Simulation summary

| Crystal | System | Method | Remark | Share of the assigned vibration in the band [%] |
|---|---|---|---|---|
| otherwise H-terminated Si(110) | band of the symmetric Si-Cl stretch of Cl bonded to Si (mixed with the Si-Si stretch of Si bonded to three Cl and Si; one mode per cell) at the reacting site after the step SiHCl3(g) → SiCl3* + H* (at two bonded surface atoms (bare Si and bare Si)), 1.3 nm² supercell | r2SCAN+rVV10 | the product may have lower forms | 60 |
| (101)-oriented alpha-cristobalite SiO2 with 4.9 Q3 Si-OH surface sites per nm² | band of the bend of OH bonded to Si (mixed with the Si-O stretch of OH bonded to Si; motion of the slab's own bonds; the higher in wavenumber of 2 such; 4 modes per cell) at the reacting site before the step O-SiMe3* + BCl3 → O-BCl2* + SiMe3Cl (earlier: SiMe3(NMe2) binds at O-H and loses NMe2 as HNMe2), 1.6 nm² supercell | r2SCAN+rVV10 | - | 55 |
| aminated m-HfO2(001) (bridging NH2: 3.8 nm⁻², bridging OH: 3.8 nm⁻²) | band of the twist of NH2 bonded to two Hf (mixed with the wag of NH2 bonded to two Hf; one mode per cell) at the reacting site after the step N-H* + HfCl4 → N-HfCl3* + HCl, 1.1 nm² supercell | r2SCAN+rVV10 | the product may have lower forms | 71 |
| hydroxyl-terminated α-Al2O3(0001) (15.3 μ-OH/nm²) | band of the bend of OH bonded to two Al (the higher in wavenumber of 2 such; one mode per cell) at the reacting site after the step O-H* + RuCp2 → O-Ru(C5H5)* + CpH, 1.4 nm² supercell | r2SCAN+rVV10 | the product may have lower forms; less sure, as it couples to atoms that were held | 80 |